| formula | case | theory | remark | change in the ideal tensile strength from the perfect crystal's (that being pulled the same way in its smallest cell) [%] |
|---|---|---|---|---|
| Σ51 (551)[1-10] symmetric tilt grain boundary in fcc Cu | pulled along its normal at 0 K with the lateral lattice held, 48-site bicrystal 2.5 Å across at its narrowest with boundaries 12 Å apart | r2SCAN | not checked against measurements; the boundary rearranged before its highest stress | -12.0 |